CAM-B3LYP gives a neutral Ni vacancy (site 2 of 3) in Ba6Ni5O15 [R32] (26-atom cell) (remark: doubtful: the cells may be in different spin or electronic states, so their differences needn't come from the stated change) a calculated largest energy gap near the Fermi level of 2.925 eV, a calculated energy of the lowest unoccupied state relative to the highest occupied state of 2.925 eV and a maximum local spin moment of 0.543 μB.
rev-vdW-DF2 gives Sb on the Se site (Sb_Se) (next to 2 Ta and 1 Zr) in triclinic Zr₂TaSe₆ [P1̄] (substitution level 1/24) a DOS within ~0.4 eV of EF of 0.329 states/eV per atom.